We ran strained cells' levels (r2SCAN, without spin-orbit coupling) on perovskite LaZrO₂N and found that its deformation potential Ξ of the conduction band is 2.2 eV.

We ran strained cells' levels (r2SCAN, without spin-orbit coupling) on Ba₂ZnSi₂O₇ (C2/c, No. 15) and found that its deformation potential Ξ of the conduction band is 4.1 eV.

When Ga4SnO8 (C2/m) is calculated with strained cells' levels (r2SCAN, without spin-orbit coupling), the deformation potential Ξ of the conduction band is 7.4 eV.

We ran strained cells' levels (r2SCAN, without spin-orbit coupling) on Bi₂SnTe₄ (R3̄m, No. 166) and found that its deformation potential Ξ of the conduction band is 3.5 eV.

We ran strained cells' levels (r2SCAN, without spin-orbit coupling) on Cu₂ZnSiTeSe₃ (Cm, No. 8) and found that its deformation potential Ξ of the conduction band is 5.6 eV.

We ran strained cells' levels (r2SCAN, without spin-orbit coupling) on tellurobismuthite (bismuth telluride) and found that its deformation potential Ξ of the conduction band is 4.1 eV.

We ran strained cells' levels (r2SCAN, without spin-orbit coupling) on ZnBeGe₂N₄ (Pc, No. 7) (temperature: 900, bands: hse06, carriers: electrons, doping: 19) and found that its deformation potential Ξ of the conduction band is 6.1 eV.

We ran strained cells' levels (r2SCAN, without spin-orbit coupling) on NaNiIO₆ (P312, No. 149) and found that its deformation potential Ξ of the conduction band is 2.7 eV.

When alpha-BaZn₂As₂ is calculated with strained cells' levels (r2SCAN, without spin-orbit coupling), the deformation potential Ξ of the conduction band is 3.9 eV.

When cuprous oxide (Pn3̄m, No. 224) is calculated with strained cells' levels (r2SCAN, without spin-orbit coupling), the deformation potential Ξ of the conduction band is 5.8 eV.

When Ca₃PbSe₄ (Pmmm, No. 47) is calculated with strained cells' levels (r2SCAN, without spin-orbit coupling), the deformation potential Ξ of the conduction band is 3.0 eV.

When In7AlAs8 (F-43m) is calculated with strained cells' levels (r2SCAN, without spin-orbit coupling), the deformation potential Ξ of the conduction band is 6.6 eV.

When zinc thiogallate (P4̄2m, No. 111) is calculated with strained cells' levels (r2SCAN, without spin-orbit coupling), the deformation potential Ξ of the conduction band is 5.5 eV.

When rucklidgeite (PbBi₂Te₄) (R3̄m, No. 166) is calculated with strained cells' levels (r2SCAN, without spin-orbit coupling), the deformation potential Ξ of the conduction band is 3.7 eV.

We ran strained cells' levels (r2SCAN, without spin-orbit coupling) on TlSbP2S6 (P21) and found that its deformation potential Ξ of the conduction band is 0.6 eV.

We ran strained cells' levels (r2SCAN, without spin-orbit coupling) on Na₃CuTe₂ (Pnma, No. 62) (temperature: 600, bands: hse06, carriers: electrons, doping: 19) and found that its deformation potential Ξ of the conduction band is 1.7 eV.

When Mg₂SeS (R3̄m, No. 166) (temperature: 900, bands: hse06, carriers: electrons, doping: 19) is calculated with strained cells' levels (r2SCAN, without spin-orbit coupling), the deformation potential Ξ of the conduction band is 1.3 eV.

We ran strained cells' levels (r2SCAN, without spin-orbit coupling) on ZnAl₂GeN₄ (Pmn2₁, No. 31) (temperature: 900, bands: hse06, carriers: electrons, doping: 19) and found that its deformation potential Ξ of the conduction band is 6.2 eV.

When kesterite copper zinc germanium sulfide (I4̄, No. 82) (temperature: 600, bands: hse06, carriers: electrons, doping: 19) is calculated with strained cells' levels (r2SCAN, without spin-orbit coupling), the deformation potential Ξ of the conduction band is 6.4 eV.

When barium polonide (Fm3̄m, No. 225) is calculated with strained cells' levels (r2SCAN, without spin-orbit coupling), the deformation potential Ξ of the conduction band is 3.1 eV.

When stishovite (SiO2) (P42/mnm) is calculated with strained cells' levels (r2SCAN, without spin-orbit coupling), the deformation potential Ξ of the conduction band is 17.6 eV.

When rock-salt magnesium selenide (Fm3̄m, No. 225) is calculated with strained cells' levels (r2SCAN, without spin-orbit coupling), the deformation potential Ξ of the conduction band is 2.6 eV.

We ran strained cells' levels (r2SCAN, without spin-orbit coupling) on Cs₂PtS₂ (Immm, No. 71) and found that its deformation potential Ξ of the conduction band is 2.0 eV.

When ZnInPS (R3m, No. 160) is calculated with strained cells' levels (r2SCAN, without spin-orbit coupling), the deformation potential Ξ of the conduction band is 4.4 eV.

We ran strained cells' levels (r2SCAN, without spin-orbit coupling) on lithium nitride (P6₃/mmc, No. 194) and found that its deformation potential Ξ of the conduction band is 2.2 eV.

When Zn₂Ge₂AsP₃ (C2, No. 5) is calculated with strained cells' levels (r2SCAN, without spin-orbit coupling), the deformation potential Ξ of the conduction band is 3.4 eV.

We ran strained cells' levels (r2SCAN, without spin-orbit coupling) on CdAlSbTe (R3m) and found that its deformation potential Ξ of the conduction band is 5.0 eV.

When Cu2Mg3(AsO4)4 (P1) is calculated with strained cells' levels (r2SCAN, without spin-orbit coupling), the deformation potential Ξ of the conduction band is 1.4 eV.

When CaIn2O4 (Fd-3m) is calculated with strained cells' levels (r2SCAN, without spin-orbit coupling), the deformation potential Ξ of the conduction band is 3.9 eV.

We ran strained cells' levels (r2SCAN, without spin-orbit coupling) on alpha-germanium selenide and found that its deformation potential Ξ of the conduction band is 5.0 eV.

We ran strained cells' levels (r2SCAN, without spin-orbit coupling) on CaInBr₃ (Cmcm, No. 63) and found that its deformation potential Ξ of the conduction band is 3.4 eV.

We ran strained cells' levels (r2SCAN, without spin-orbit coupling) on CuGaTeS (Cc) (temperature: 600, bands: hse06, carriers: electrons, doping: 19) and found that its deformation potential Ξ of the conduction band is 7.2 eV.